DFT results

monoclinic HfO2 [P21/c], S on O's site next to W on Hf's site, in its lowest form at each charge by HSE06 (remark: the supercell may bias an open shell's anisotropy; not checked against measurements) -> rate of change of the formation energy with equibiaxial tensile strain in (001), charge +1, Fermi level at the top of the valence band -94 meV/%, slope of defect formation energy vs. tensile strain, uniaxial stress along [100], charge +1, Fermi level at the valence band edge 10 meV/%
corundum (Al2O3), hafnium dopant on an aluminum site complexed with a nitrogen dopant on an oxygen site, ground-state configuration in each charge state by DD-r2SCAN (remark: the supercell may bias an open shell's anisotropy; not checked against measurements) -> rate of change of the formation energy with equibiaxial tensile strain in (001), charge +1, Fermi level at the top of the valence band -281 meV/%, dE_f/dε for uniaxial stress ∥ [100] (ε > 0 in tension, q = +1, E_F = E_VBM, min. over orientations) -121 meV/%, maximum strain derivative of the defect formation energy over orientations, uniaxial tension along [100], charge state +1, Fermi level at the VBM -88 meV/%